Calculated properties

r²SCAN gives a Zn atom (bonded to 3 O; 3.77 Å from the defect) at an O vacancy holding two H (charge +2; as one H on metal and a hydroxyl; the missing O was bonded to 3 In and 1 Zn; nearest metals In at 2.1 Å, In at 2.1 Å, Zn at 2.5 Å, In at 2.6 Å and Zn at 3.2 Å) in amorphous In-Ga-Zn oxide (In:Ga:Zn = 2:1:3) (remark: such values missed their lab check; a learned potential made the glass) a quadrupole coupling C_Q of ⁶⁷Zn of 50.2 MHz and a field-gradient asymmetry η of 0.71.

LAK on r2SCAN geometries gives a Zn atom (bonded to 4 O; 3.93 Å from the defect) at an O vacancy (charge 0; the missing O was bonded to 1 Ga and 2 Zn; nearest metals Ga at 1.4 Å, Zn at 1.5 Å, Zn at 1.8 Å, Ga at 3.3 Å and Ga at 3.4 Å) in amorphous ternary oxide containing gallium and zinc in a mole ratio of 1 to 1 (remark: such values missed their lab check; a learned potential made the glass; the sign means little, as η is near 1) a quadrupole coupling C_Q of ⁶⁷Zn of -7.9 MHz.